Computed values

rhombohedral AgAlCu2 (R3m), at 3 gigapascals
functional: DFT-PBEsol
density of electronic states g(E) within roughly 0.2 eV on either side of the Fermi level: 0.267 states/eV per atom

rhombohedral As2Ga4NP (R3m)
functional: DFT (LDA)
density of electronic states g(E) within roughly 0.2 eV on either side of the Fermi level: 0.067 states/eV per atom

rhombohedral CHfSiTa (R3m)
functional: DFT-PBE
density of electronic states g(E) within roughly 0.2 eV on either side of the Fermi level: 0.615 states/eV per atom
average Fermi velocity: 4.187 10⁵ m/s

monoclinic Ge3Sn4 (C2/m)
functional: DFT-PBE
density of electronic states g(E) within roughly 0.2 eV on either side of the Fermi level: 0.479 states/eV per atom

trigonal Al2Cu (P-3m1), (0001)-plane biaxial strain: +2.4%
functional: DFT (LDA)
density of electronic states g(E) within roughly 0.2 eV on either side of the Fermi level: 0.249 states/eV per atom

FePt2Li (P4/mmm)
functional: rSCAN
remark: not the ground state
density of electronic states g(E) within roughly 0.2 eV on either side of the Fermi level: 0.596 states/eV per atom
average Fermi velocity: 4.375 10⁵ m/s
electron spin polarization in an energy window around EF: -52.77 %
maximum spin magnetic moment on a single atom: 3.381 μB

rhombohedral PtRu3 (R-3m)
functional: rSCAN
density of electronic states g(E) within roughly 0.2 eV on either side of the Fermi level: 0.965 states/eV per atom
average Fermi velocity: 5.376 10⁵ m/s

trigonal copper gallium selenide (P3m1)
functional: PBE+U
density of electronic states g(E) within roughly 0.2 eV on either side of the Fermi level: 0.108 states/eV per atom

trigonal NbP2Ta (P3m1)
functional: DFT-PBE
remark: doubtful
density of electronic states g(E) within roughly 0.2 eV on either side of the Fermi level: 0.419 states/eV per atom

VTe2, sheet
functional: DFT-PBE
remark: doubtful
density of electronic states g(E) within roughly 0.2 eV on either side of the Fermi level: 0.601 states/eV per atom
electron spin polarization in an energy window around EF: 5.97 %

SbI2, sheet
functional: DFT (r2SCAN)
density of electronic states g(E) within roughly 0.2 eV on either side of the Fermi level: 0.514 states/eV per atom

Heusler Ni2MnSn (Fm-3m)
functional: DFT (LDA)
density of electronic states g(E) within roughly 0.2 eV on either side of the Fermi level: 0.704 states/eV per atom
average Fermi velocity: 4.062 10⁵ m/s
electron spin polarization in an energy window around EF: -29.87 %
maximum spin magnetic moment on a single atom: 3.295 μB

tetragonal GeMoSi (I4mm), (110)-plane biaxial strain: -1.2%
functional: DFT-PBEsol
remark: doubtful
density of electronic states g(E) within roughly 0.2 eV on either side of the Fermi level: 0.106 states/eV per atom

monoclinic Co4HfSi4Zr (C2/m), (001)-plane biaxial strain: -1.6%
functional: DFT-PBEsol
density of electronic states g(E) within roughly 0.2 eV on either side of the Fermi level: 0.525 states/eV per atom
energy relative to the unstrained structure: 8.465 meV atom⁻¹
mean in-plane stress (negative in compression): -6.365 GPa

rhombohedral silver antimony selenide (R-3m), using the AgAsSe2 cell parameters
functional: DFT-PBEsol
density of electronic states g(E) within roughly 0.2 eV on either side of the Fermi level: 0.200 states/eV per atom
average Fermi velocity: 6.268 10⁵ m/s

tetragonal Ag2NiZn (P4/mmm)
functional: DFT-PBEsol
density of electronic states g(E) within roughly 0.2 eV on either side of the Fermi level: 0.285 states/eV per atom
average Fermi velocity: 6.395 10⁵ m/s
VRH shear modulus G: 53.79 GPa
Hill Young's modulus EH: 143.2 GPa
single-crystal elastic constant C11: 187.6 GPa
single-crystal elastic constant C12: 121.7 GPa

TiWS3Se (P3m1)
functional: PBE+D3(BJ)
remark: doubtful
density of electronic states g(E) within roughly 0.2 eV on either side of the Fermi level: 0.185 states/eV per atom

orthorhombic AlGaNSb (Pmm2)
functional: WC
density of electronic states g(E) within roughly 0.2 eV on either side of the Fermi level: 0.313 states/eV per atom
average Fermi velocity: 7.389 10⁵ m/s

orthorhombic Cd2S3Sn2Te (Pmmm)
functional: DFT-PBE
density of electronic states g(E) within roughly 0.2 eV on either side of the Fermi level: 0.202 states/eV per atom

GeTaCSn (Pmm2)
functional: DFT-PBE
density of electronic states g(E) within roughly 0.2 eV on either side of the Fermi level: 0.541 states/eV per atom
average Fermi velocity: 4.565 10⁵ m/s

cubic GaNW3 (Pm-3m)
functional: LDA (VWN)
density of electronic states g(E) within roughly 0.2 eV on either side of the Fermi level: 0.486 states/eV per atom

Pt2Ni2SiGe3 (Pm), +1% uniaxial strain along [001], other dimensions held
functional: DFT-PBEsol
density of electronic states g(E) within roughly 0.2 eV on either side of the Fermi level: 0.373 states/eV per atom
energy relative to the unstrained structure: 0.752 meV atom⁻¹
uniaxial stress (+ tensile, − compressive): 2.214 GPa

orthorhombic CuGaZn (Pmmm)
functional: DFT (LDA)
density of electronic states g(E) within roughly 0.2 eV on either side of the Fermi level: 0.282 states/eV per atom
average Fermi velocity: 10.88 10⁵ m/s

rhombohedral CuO2Zn (R3m)
functional: DFT-PBE
density of electronic states g(E) within roughly 0.2 eV on either side of the Fermi level: 0.681 states/eV per atom
average Fermi velocity: 2.238 10⁵ m/s
VRH shear modulus G: 25.54 GPa
Hill Young's modulus EH: 72.18 GPa
single-crystal elastic constant C11: 200.0 GPa
single-crystal elastic constant C12: 126.1 GPa